compound; symmetry; system; functional; remark; result
Mo4S4Se3Te; Pm; -; r2SCAN+rVV10; -; average of the 6 shortest interatomic distances from the Mo site 2.492 Å
SnGeSi2O8; Pm; -; PBEsol; -; "d_min(O–first shell) 1.780 Å; longest O–X distance (X = first-shell neighbor) 2.088 Å"
GaSbSe2Te; -; isolated sheet; PBEsol; doubtful; ionization potential (IP) 5.29 eV
Au4InSn; C2; +0.8% biaxial strain in the (001) plane; PET-MAD-S 1.6 (machine-learned potential); doubtful; atomic volume 21.1 Å³/atom